Calculated properties

## bare (100) face of TiN, surface Ti atom (bonded to 5 N, and to F of the adsorbate; 0.1 Å above the adsorbate-free surface's top heavy atom; one of 2 alike) beside reacted XeF2 (split into Xe (on Ti) and 2 × F (on Ti)), adsorption density 0.86 nm⁻²
r2SCAN on r2SCAN+rVV10 geometries results
remark: other products may be lower
Bader charge of Ti (ground state): 2.04 e
Bader charge of Ti (with the core hole, counting its charge): 1.68 e

## RuAl [Pm3̄m, No. 221], substitutional Ti on the Ru site at the [001](110) unstable stacking fault
DFT-r2SCAN results
remark: this method probably overstates the magnetism
Bader charge of Ti (on the site nearest the fault plane): 1.24 e
distance from Ti to its nearest atom (on the site nearest the fault plane): 2.583 Å
Bader charge of Ti (far from the fault): 1.26 e
distance from Ti to its nearest atom (far from the fault): 2.726 Å

## clean (001)-oriented C54 TiSi₂ surface, surface Ti atom (bonded to 8 Si, and to O of the adsorbate; level with the adsorbate-free surface's top heavy atom; one of 2 alike) beside intact adsorbed CF3COOH, adsorption density 0.64 nm⁻²
r2SCAN on r2SCAN+rVV10 geometries results
remark: the thin slab distorts; the surface is metastable, as it has a lower form
Bader charge of Ti (ground state): 1.29 e
Bader charge of Ti (with the core hole, counting its charge): 0.89 e

## anatase TiO₂, Mg_Ti–Va_O complex, charge 0, atom: Ti with 5 O at 1.77 to 2.01 Å, 2.2 Å from the defect
DFT-r2SCAN results
Bader charge of Ti (ground state): 2.24 e
change in the Bader charge of Ti (from the perfect crystal): -0.09 e